{"formula": "trigonal TaNbSi₂C₄", "sg": "P3m1, trigonal", "case": "-1.5% (10-10) biaxial strain", "xc": "HSE06", "DOS within ~0.2 eV of E_F [states/eV per atom]": 0.282, "E(ε) − E(0) [meV atom⁻¹]": 7.836, "average in-plane stress (tensile positive) [GPa]": -7.103}